With PBEsol ΔSCF on r²SCAN geometries, we obtain for the Ba–Nb complex (Ba_Hf–Nb_Hf) in m-HfO₂ (charge -1, atom: Ba with 8 O at 2.36 to 3.36 Å, part of the defect) (remark: such values missed their lab check, which had only other elements) a core-level Ba 3d binding-energy shift (relative to Ba on Hf's site at charge -2) of 0.32 eV.